| compound | symmetry | method | remark | mixing energy relative to Sr2CoPdN and Ba2CoPdN in the P4/mmm structure [meV/atom] |
|---|---|---|---|---|
| BaSrCoPdN | Imma | DFT-LDA | doubtful: it includes the strain energy of another functional's geometry | 13.43 |
| Ba3SrCo2Pd2N2 | Fmmm | SG4 | doubtful: the cell and its end members may not have kept one structure | 7.436 |